First-principles data

Al2 Se4 Ta1(01-13) surface in P-3m1, No. 164
functional: r²SCAN+rVV10
surface energy per unit area: 0.05 J m⁻²

YZrN2 in R-3m
functional: r2SCAN
crystal density: 6.57 g/cm³
energy above the lowest-energy combination of other phases: -7 meV/atom
crystal binding energy relative to isolated atoms: 6.82 eV per atom
electronic density of states at the Fermi level N(EF): 0.23 per eV per atom